{"formula": "water-induced Al–As bond scission in aqueous Al(OH)2(H2O)-AsH2 (a molecular model of AlAs)", "case": "+3 explicit H2O, pure H2O, hydrolysis", "xc": "r2SCAN-D4/SMD//B3LYP-D4", "remark": "this method missed its lab check; the change with temperature is unreliable; the metal has fewer neighbors than in many solids, so may react far more easily than its film; the metal may hold too few waters; ωB97M-V's barriers on metals are below measured ones", "decadic logarithm of the Eyring–Polanyi rate per bond in s⁻¹ at 80 °C in neat water": 7.5, "decadic logarithm of the Eyring–Polanyi rate per bond in s⁻¹ at 160 °C in neat water": 8.5}
{"formula": "aqueous cleavage of the Sn-O bond of Sn(CH3)(OH)2-OSn(OH)2CH3 (a cluster model of a tin-oxo resist) by HF2⁻ with NH4⁺", "case": "with 3 extra waters treated explicitly, 1 mol L⁻¹ preassembled etchant, metal first coordinates the incoming group", "xc": "PBE0-D3(BJ)/SMD//B3LYP-D4", "remark": "this method missed its lab check; the change with temperature is unreliable; the metal has fewer neighbors than in many solids, so may react far more easily than its film; the metal may hold too few waters; ωB97M-V's barriers on metals are below measured ones; forms with a further bridge, which can be much lower, were left out", "decadic logarithm of the Eyring–Polanyi rate per bond in s⁻¹ at 80 °C with the pre-formed etchant complex at 1 mol dm⁻³": 8.6}
{"formula": "Si(OH)2F-OH + HF + H3PO4 in water, Si-O bond cleavage", "case": "reactants plus 3 explicit H2O, preformed etchant complex conc. 1 M, associative mechanism", "xc": "r2SCAN-D4/SMD//B3LYP-D4", "remark": "this method missed its lab check; the change with temperature is unreliable", "decadic logarithm of the Eyring–Polanyi rate per bond in s⁻¹ at 80 °C with the pre-formed etchant complex at 1 mol dm⁻³": 6.3, "decadic logarithm of the Eyring–Polanyi rate per bond in s⁻¹ at 160 °C with the pre-formed etchant complex at 1 mol dm⁻³": 5.5}
{"formula": "oxidation of the Si-Ge bond of SiH2(OH)-GeH3, a molecular model of SiGe, by CH₃C(O)OOH with HF in aqueous solution", "case": "microsolvated by 3 additional waters, 1 M etchant with its components preassociated, oxidation via a stepwise route", "xc": "LC-ωPBE-D3(BJ)/SMD//B3LYP-D4", "remark": "this method missed its lab check; the change with temperature is unreliable; ωB97M-V's barriers for Ge and SiGe are far above those from measured etch rates", "decadic logarithm of the Eyring–Polanyi rate per bond in s⁻¹ at 80 °C with the pre-formed etchant complex at 1 mol dm⁻³": -3.1}
{"formula": "rupture of the B–O bond of BF2-OSi(OH)3 (a molecular model of borosilicate glass) by the H2PO4⁻ anion in water", "case": "extra explicit waters: 3, etchant: 1 M, mechanism: associative", "xc": "PBE0-D3(BJ)/SMD//B3LYP-D4", "remark": "this method missed its lab check; the change with temperature is unreliable; rough, as its top isn't a saddle", "log10 of the Eyring rate constant per bond (s⁻¹) at 80 °C and 1 M etchant": 2.2, "log10 of the Eyring rate constant per bond (s⁻¹) at 160 °C and 1 M etchant": 4.4}
{"formula": "OH⁻-mediated Zr–O bond scission in the ZrO2 model cluster Zr(OH)3-OZr(OH)3 in water", "case": "hydrolytic pathway, 1 M etchant, 3 added explicit waters", "xc": "ωB97M-V/C-PCM//B3LYP-D4", "remark": "this method missed its lab check; the change with temperature is unreliable; the metal has fewer neighbors than in many solids, so may react far more easily than its film; the metal may hold too few waters; ωB97M-V's barriers on metals are below measured ones; forms with a further bridge, which can be much lower, were left out", "log10 of the Eyring rate constant per bond (s⁻¹) at 80 °C and 1 M etchant": 5.4}
{"formula": "aqueous-phase hydrolysis of the In-N linkage by H3O⁺ in the In(NH2)2(NH3)-NHIn(NH2)2(NH3) cluster representing InN", "case": "hydrolytic pathway, 1 M etchant, 3 added explicit waters", "xc": "PBE0-D3(BJ)/SMD//B3LYP-D4", "remark": "this method missed its lab check; the change with temperature is unreliable; the metal has fewer neighbors than in many solids, so may react far more easily than its film; the metal may hold too few waters; ωB97M-V's barriers on metals are below measured ones; forms with a further bridge, which can be much lower, were left out", "log10 of the Eyring rate constant per bond (s⁻¹) at 80 °C and 1 M etchant": 1.8, "log10 of the Eyring rate constant per bond (s⁻¹) at 160 °C and 1 M etchant": 3.7}
{"formula": "wet-etch step in which HF in water breaks the Al-O bond of the Al2O3 cluster model AlF2(H2O)-OAl(OH)2(H2O)", "case": "3 additional explicit water molecules, 1 M etchant, pathway in which the metal first binds the incoming group", "xc": "LC-ωPBE-D3(BJ)/SMD//B3LYP-D4", "remark": "this method missed its lab check; the change with temperature is unreliable; the metal has fewer neighbors than in many solids, so may react far more easily than its film; the metal may hold too few waters; ωB97M-V's barriers on metals are below measured ones; forms with a further bridge, which can be much lower, were left out", "log10 of the Eyring rate constant per bond (s⁻¹) at 80 °C and 1 M etchant": 7.4}
{"formula": "water-induced Zr–O bond scission in aqueous Zr(OH)F2-OZr(OH)3 (a molecular model of ZrO2)", "case": "+3 explicit H2O, pure H2O, hydrolysis", "xc": "ωB97M-V/C-PCM//B3LYP-D4", "remark": "this method missed its lab check; the change with temperature is unreliable; the metal has fewer neighbors than in many solids, so may react far more easily than its film; the metal may hold too few waters; ωB97M-V's barriers on metals are below measured ones; forms with a further bridge, which can be much lower, were left out", "decadic logarithm of the Eyring–Polanyi rate per bond in s⁻¹ at 80 °C in neat water": 3.8, "decadic logarithm of the Eyring–Polanyi rate per bond in s⁻¹ at 160 °C in neat water": 5.3}
{"formula": "scission of the Si-N bond of Si(NH2)2(OH)-NHSiH3 (a Si3N4 model cluster) by OH⁻ in aqueous solution", "case": "extra explicit waters: 6, etchant: 1 M, mechanism: associative", "xc": "ωB97M-V/C-PCM//B3LYP-D4", "remark": "this method missed its lab check; the change with temperature is unreliable; ωB97M-V's Si-N barriers are far below those from measured etch rates", "log10 of the Eyring rate constant per bond (s⁻¹) at 80 °C and 1 M etchant": 2.4}
{"formula": "the aqueous cleavage of the Si-Si bond of SiH(SiH3)2-SiH3 (a cluster model of silicon) by OH⁻", "case": "6 further explicit waters, etchant at 1 mol/L, associative path", "xc": "PBE0-D3(BJ)/SMD//B3LYP-D4", "remark": "this method missed its lab check; the change with temperature is unreliable", "log10 of the Eyring rate constant per bond (s⁻¹) at 80 °C and 1 M etchant": 2.0}
{"formula": "Si–Ge bond-breaking reaction in the etching of SiGe by aqueous OH⁻ with N(CH3)4⁺, modeled by the SiH3-GeH3 cluster", "case": "reactants plus 3 explicit H2O, preformed etchant complex conc. 1 M, associative mechanism", "xc": "ωB97M-V/C-PCM//B3LYP-D4", "remark": "this method missed its lab check; the change with temperature is unreliable; ωB97M-V's barriers for Ge and SiGe are far above those from measured etch rates", "decadic logarithm of the Eyring–Polanyi rate per bond in s⁻¹ at 80 °C with the pre-formed etchant complex at 1 mol dm⁻³": 5.6}
{"formula": "HF2⁻-mediated Si–Ge bond scission in the SiGe model cluster SiH2(GeH3)-GeH3 in water", "case": "1 further explicit water, etchant at 1 mol/L, associative path", "xc": "PBE0-D3(BJ)/SMD//B3LYP-D4", "remark": "this method missed its lab check; the change with temperature is unreliable; a lower path may exist; with so few waters the barrier may be far off; ωB97M-V's barriers for Ge and SiGe are far above those from measured etch rates", "log10 of the Eyring rate constant per bond (s⁻¹) at 80 °C and 1 M etchant": -3.5}
{"formula": "GeH(GeH3)(OH)-GeH3 germanium cluster model with its Ge-Ge bond oxidized by H2O2 and HF in aqueous solution", "case": "microsolvated by 3 additional waters, 1 M etchant with its components preassociated, oxidation via a stepwise route", "xc": "LC-ωPBE-D3(BJ)/SMD//B3LYP-D4", "remark": "this method missed its lab check; the change with temperature is unreliable; ωB97M-V's barriers for Ge and SiGe are far above those from measured etch rates", "decadic logarithm of the Eyring–Polanyi rate per bond in s⁻¹ at 80 °C with the pre-formed etchant complex at 1 mol dm⁻³": -11.3}
{"formula": "Si-Si oxidation in Si(SiH3)(SnH3)(OH)-SiH3 (SiGeSn model cluster) by H2O2(aq)", "case": "3 extra explicit H2O, [etchant] = 1 M, multistep oxidation pathway", "xc": "ωB97M-V/C-PCM//B3LYP-D4", "remark": "this method missed its lab check; the change with temperature is unreliable", "log10 of the Eyring rate constant per bond (s⁻¹) at 80 °C and 1 M etchant": -5.8}
{"formula": "the aqueous cleavage of the Si-N bond of SiF3-N(SiH3)2 (a cluster model of silicon nitride) by water", "case": "1 further explicit water, in pure water, associative path", "xc": "ωB97M-V/C-PCM//B3LYP-D4", "remark": "this method missed its lab check; the change with temperature is unreliable; ωB97M-V's Si-N barriers are far below those from measured etch rates", "decadic logarithm of the Eyring–Polanyi rate per bond in s⁻¹ at 80 °C in neat water": 0.6, "decadic logarithm of the Eyring–Polanyi rate per bond in s⁻¹ at 160 °C in neat water": 1.3}
{"formula": "GeH(GeH3)2-H + Br2 reaction (Ge–H oxidation, aqueous, Ge cluster model)", "case": "3 extra explicit waters, c(etchant) = 1 mol/L, oxidation in one step", "xc": "LC-ωPBE-D3(BJ)/SMD//B3LYP-D4", "remark": "this method missed its lab check; the change with temperature is unreliable; rough, as its top isn't a saddle; ωB97M-V's barriers for Ge and SiGe are far above those from measured etch rates", "log10 of the Eyring rate constant per bond (s⁻¹) at 80 °C and 1 M etchant": 7.7}
{"formula": "HF2⁻-mediated Si–Ge bond scission in the SiGe model cluster Si(SiH3)2(OH)-GeH3 in water", "case": "extra explicit waters: 3, etchant: 1 M, mechanism: associative", "xc": "r2SCAN-D4/SMD//B3LYP-D4", "remark": "this method missed its lab check; the change with temperature is unreliable; ωB97M-V's barriers for Ge and SiGe are far above those from measured etch rates", "log10 of the Eyring rate constant per bond (s⁻¹) at 80 °C and 1 M etchant": 4.9}
{"formula": "the aqueous cleavage of the Si-N bond of SiF3-NHSiH3 (a cluster model of silicon nitride) by H3PO4", "case": "1 further explicit water, etchant at 1 mol/L, associative path", "xc": "PBE0-D3(BJ)/SMD//B3LYP-D4", "remark": "this method missed its lab check; the change with temperature is unreliable; ωB97M-V's Si-N barriers are far below those from measured etch rates", "log10 of the Eyring rate constant per bond (s⁻¹) at 80 °C and 1 M etchant": 5.8, "log10 of the Eyring rate constant per bond (s⁻¹) at 160 °C and 1 M etchant": 6.3}
{"formula": "scission of the In-O bond of In(OH)2(H2O)-OSn(OH)3 by HF2⁻ in aqueous medium, with In(OH)2(H2O)-OSn(OH)3 a cluster model of an oxide of In, Ga, Zn or Sn such as IGZO or ITO", "case": "3 additional explicit water molecules, 1 M etchant, pathway in which the metal first binds the incoming group", "xc": "LC-ωPBE-D3(BJ)/SMD//B3LYP-D4", "remark": "this method missed its lab check; the change with temperature is unreliable; the metal has fewer neighbors than in many solids, so may react far more easily than its film; the metal may hold too few waters; ωB97M-V's barriers on metals are below measured ones; forms with a further bridge, which can be much lower, were left out", "log10 of the Eyring rate constant per bond (s⁻¹) at 80 °C and 1 M etchant": 5.0}
{"formula": "aqueous cleavage of the Si-Si bond of Si(NH2)3-SiH3 (a cluster model of silicon-rich nitride) by water", "case": "associative reaction in pure water with 3 more waters included explicitly", "xc": "r2SCAN-D4/SMD//B3LYP-D4", "remark": "this method missed its lab check; the change with temperature is unreliable", "decadic logarithm of the Eyring–Polanyi rate per bond in s⁻¹ at 80 °C in neat water": 2.0, "decadic logarithm of the Eyring–Polanyi rate per bond in s⁻¹ at 160 °C in neat water": 2.5}
{"formula": "HF2⁻-mediated Ge–O bond scission in the GeO2 model cluster Ge(OH)3-OGe(OH)3 in water", "case": "1 further explicit water, etchant at 1 mol/L, associative path", "xc": "r2SCAN-D4/SMD//B3LYP-D4", "remark": "this method missed its lab check; the change with temperature is unreliable; with so few waters the barrier may be far off", "log10 of the Eyring rate constant per bond (s⁻¹) at 80 °C and 1 M etchant": 9.7}
{"formula": "aqueous HF + H3PO4 etch step that breaks the Si-N bond of the SiCN model cluster Si(CH3)(NH2)2-NHSiH3", "case": "reactants plus 3 explicit H2O, preformed etchant complex conc. 1 M, associative mechanism", "xc": "LC-ωPBE-D3(BJ)/SMD//B3LYP-D4", "remark": "this method missed its lab check; the change with temperature is unreliable; probably overstates the barrier, as another protonated group would leave first; another of the molecules may react from a side branch more easily; ωB97M-V's Si-N barriers are far below those from measured etch rates", "decadic logarithm of the Eyring–Polanyi rate per bond in s⁻¹ at 80 °C with the pre-formed etchant complex at 1 mol dm⁻³": 6.8, "decadic logarithm of the Eyring–Polanyi rate per bond in s⁻¹ at 160 °C with the pre-formed etchant complex at 1 mol dm⁻³": 7.9}
{"formula": "the aqueous cleavage of the Si-O bond of Si(OH)2-O in the ring Si(OH)2O(SiH2O)2 (a cluster model of strained SiO2) by H3PO4 with H3O⁺", "case": "3 further explicit waters, etchant at 1 mol/L, its parts already together, associative path", "xc": "r2SCAN-D4/SMD//B3LYP-D4", "remark": "this method missed its lab check; the change with temperature is unreliable", "decadic logarithm of the Eyring–Polanyi rate per bond in s⁻¹ at 80 °C with the pre-formed etchant complex at 1 mol dm⁻³": 1.6, "decadic logarithm of the Eyring–Polanyi rate per bond in s⁻¹ at 160 °C with the pre-formed etchant complex at 1 mol dm⁻³": 1.7}